Formula	Case	Functional	Remark	⁶⁷Zn quadrupole coupling C_Q (eQV_zz/h) [MHz]
amorphous InGaZnO4 of low density (5.24 g/cm³)	Zn atom (bonded to 4 O; 3.08 Å from the defect) at interstitial H (charge +1; as a hydroxyl; nearest metals Zn at 2.6 Å, In at 2.6 Å, In at 2.7 Å, Zn at 2.9 Å and Zn at 3.1 Å)	LAK on r²SCAN geometries	such values missed their lab check; a learned potential made the glass	20.4